Q: What does r²SCAN+D3(BJ) give for aluminium oxychloride (Pca21)?
A: The average electron effective mass is 0.49 mₑ.

Q: What does r²SCAN+rVV10 give for S3Se5Sn3Ti (Pm)?
A: The average electron effective mass is 0.68 mₑ.

Q: What does r²SCAN+D3(BJ) give for Cs2K2O4Os (C2/m)?
A: The average electron effective mass is 2.07 mₑ.

Q: What does MS2 give for Ca3MgMo4O16 (C2) (remark: doubtful)?
A: The average electron effective mass is 4.85 mₑ.

Task: estimate the rev-vdW-DF2 result for F2NiS2Se4 (Cm).
Answer: average electron effective mass 1.06 mₑ

Task: estimate the HISS+SOC result for Hg2S4SeZn3 (I-4m2).
Answer: average electron effective mass 0.16 mₑ

Q: What does HSE06 give for chalcopyrite cadmium silicon arsenide?
A: The average electron effective mass is 0.08 mₑ.

Q: What does r2SCAN give for Ba4Bi2KO10Rb (C2/m)?
A: The average electron effective mass is 0.75 mₑ.

Q: What does r²SCAN+D3(BJ) give for ordered In0.875Ga0.125Se (Cm)?
A: The average electron effective mass is 0.12 mₑ.

Task: estimate the r²SCAN+D3(BJ)-ATM result for CuOSeY (P4/nmm).
Answer: average electron effective mass 0.28 mₑ

Task: estimate the HSE06 result for Br2CdO2Sn2 (C2/m).
Answer: average electron effective mass 0.43 mₑ

Task: estimate the optB88-vdW result for ordered HfS1.5Se0.5 (Pm).
Answer: average electron effective mass 0.55 mₑ